First-principles data

When WSiC$_{2}$ (space group P6$_{3}$mc) ((11$\bar{2}$0)-plane biaxial strain: -3%) is calculated with GGA-PBEsol, the strain normal to the (11-20) plane is 2.487 %.